Simulation summary

We ran DFT (PBEsol) on interstitial O at the metastable form of the coincidence interface of NiAl(110) with N-terminated wurtzite AlN(000-1) (one solute per 0.93 nm² of interface, lattice-matched at 8:11 surface cells with a 12.4° twist, mismatch strain of 3.7% and -2.7% taken up by AlN) (remark: not checked against measurements; an idealized interface, with no sites tried inside the AlN; the clean interface may be only metastable; it's nearly two separate defects in one place) and found that its segregation energy from an interstitial site in bulk NiAl (negative if bound) (most stable site) is -2.69 eV.